Crystal; Symmetry; Case; Functional; Remark; Ionization energy from the highest occupied level [eV]
NaCl; Fm-3m; (100) surface, 16.8 Å slab, relaxed in the 1×1 cell, cut between atomic planes 2.80 Å apart, with Na and Cl outermost on both sides; DFT-r2SCAN; may be a surface state; 6.97
Sb2Te3; R-3m; (0001) surface, tetradymite structure, 20.7 Å slab, relaxed in the 1×1 cell, cut between atomic planes 2.98 Å apart, with Te outermost on both sides; r²SCAN+rVV10; may be a surface state; 4.93
PbS; Fm-3m; (100) surface, 17.9 Å slab, relaxed in the 1×1 cell, cut between atomic planes 2.99 Å apart, with Pb and S outermost on both sides; DFT-r2SCAN; "may depend on the slab's thickness; may be a surface state"; 4.57